## a-Si2N2O with coverages of 1.7 nm⁻² for NH2, 3.4 nm⁻² for OH and 3.4 nm⁻² for NH, etch step (*O)Si(OH)3 + H2O(g) + H2O(g) → *OH + H2O(g) + Si(OH)4(g) (H2O breaking the last Si-O back bond, with a second H2O as the proton's relay; once the site has reacted with 2 H2O), Si site, reactant r(Si-O) = 1.62, 1.62, 1.63, 1.63 Å, rupture of the 1.62 Å bond, A_cell = 1.18 nm²
r2SCAN+rVV10 results
remark: one patch of a glass that a learned potential made; one site of one small amorphous model; the surface is metastable, as it has a lower form
Si-O distance at the transition state (a bond that the reaction forms): 1.69 Å
O-H distance at the TS (shorter of the two bonds formed): 1.02 Å
O-H bond length at the saddle point, longer of two new bonds: 1.37 Å
transition-state O-H bond length, shorter of the two bonds broken: 1.11 Å
O-H distance at the TS (longer of the two bonds cleaved): 1.57 Å
scissile Si–O bond length in the transition structure: 1.94 Å